{"compound": "amorphous InGaZnO4 (cooled at 3 K/ps)", "system": "Ga atom (bonded to 5 O; 3.84 Å from the defect) at an O vacancy holding one H (charge +1; as H on metal; the missing O was bonded to 1 In, 1 Ga and 2 Zn; nearest metals Zn at 1.8 Å, In at 2.2 Å, Zn at 2.3 Å, Zn at 3.0 Å and Ga at 3.1 Å)", "method": "r2SCAN", "remark": "not checked against measurements; a learned potential made the glass; without the cell's charged background, about 0.2 eV higher per unit of positive charge; with the core hole its sign may differ", "initial-state contribution to the Ga 1s binding energy shift from the average over Ga atoms in the defect-free film [eV]": -0.16, "ΔE_B(Ga 1s, initial state) with respect to the same site in the defect-free cell [eV]": -0.08}